Calculated properties

trigonal ZrCl (space group No. 164), two-dimensional crystal, 1L nanosheet; LDA; E_vac − EF 4.71 eV
Ti2Rh3Cu (space group P-3m1), (10-10) surface, 11.1 Å film; PBEsol; E_vac − EF 4.18 eV